DFT results

| Crystal | Symmetry | System | Method | Remark | Result | measured |
|---|---|---|---|---|---|---|
| ordered W0.25Mo0.75SSe0.5Te0.5 | P3m1, #156 | P3m1 ordering, 4% unlike pairs | PET-OMat-S+D3(BJ) (machine-learned potential) | - | V/N 19.5 Å³/atom | - |
| ordered SbTeSe0.75S0.25 | P1, #1 | under uniaxial strain of -1% in the [010] direction | HSE12s | - | theoretical VBM–CBM gap 0.00 eV | - |
| ordered Cs0.25K0.25Na0.5CdP | I4mm, #107 | - | LAK | - | theoretical VBM–CBM gap 0.90 eV | - |
| C5H5FIN | P21/m, #11 | - | PET-MAD-S 1.6+D3(BJ) (machine-learned potential) | doubtful: it relaxed to a cell whose proportions differ from the given one's by over 8% | lowest optical phonon frequency at Γ (imaginary shown as negative) 28.39 cm-1 | - |
| Mn6Ga2C | Fm-3m | - | PBEsol | - | magnetization M 1.26 μB per atom | - |
| ordered MnIr2Ga0.5Al0.5 | P4/mmm, #123 | - | LDA | - | DOS within ~0.2 eV of E_F 0.601 states/eV per atom; spin polarization near E_F 96.89 %; Hill shear modulus 105.4 GPa; modulus of elasticity (Hill average) 280.0 GPa; C11 449.2 GPa; C12 132.2 GPa | - |
| F7GaRbSc | Amm2, #38 | under uniaxial strain of -1.2% in the [001] direction | PBEsol | - | theoretical VBM–CBM gap 4.90 eV | - |
| β-GaN | - | [110] axis strained by -2.4%, remaining dimensions unchanged | HSE06@PBE | - | theoretical minimum direct band gap 3.094 eV | unstrained GaN (zincblende, F-43m): band gap 3.3 eV (0 K) |
| CGe3Sn8 | P3m1, #156 | +1.5% isotropic strain within the (0001) plane | rMS-RPBEl | - | DOS within ~0.4 eV of E_F 0.166 states/eV per atom | - |
| B6LaNi12 | R-3m, #166 | - | SevenNet-0 (machine-learned potential) | - | lowest optical phonon frequency at Γ (imaginary shown as negative) 86.99 cm-1 | - |
| AsS3Sb3Te3 | Pm, #6 | - | evGW0@r²SCAN | - | theoretical minimum direct band gap 0.456 eV | - |
| TaTiPt10 | Pmmm | on the lattice of TaTiIr10 | PBEsol | - | DOS within ~0.4 eV of E_F 0.711 states/eV per atom | - |